Task: estimate the BEEF-vdW result for Ti3RuPd4 in P4/mmm (remark: doubtful: it includes the strain energy of another functional's geometry).
Answer: E_form -0.6 eV/atom

Task: estimate the vdW-DF-cx result for Ti2Au in I4/mmm.
Answer: E_form -0.4 eV/atom